crystal, space group, method, remark, formation energy from the elements [eV per atom]
MgZnGa4O8, F-43m, LDA, doubtful: it includes the strain energy of another functional's geometry, -2.45